First-principles data

compound	symmetry	case	theory	closest beryllium–selenium distance, charge state +1 [angstrom]	displacement of Be from the lattice site in charge state +1 [angstrom]	closest beryllium–selenium distance, charge state -1 [angstrom]	displacement of Be from the lattice site in charge state -1 [angstrom]
arsenic selenide	C2/m	beryllium-on-arsenic substitution, on the 4i site with 6 Se neighbours at a mean 2.68 Å	r2SCAN+rVV10	2.21	0.66	2.25	0.70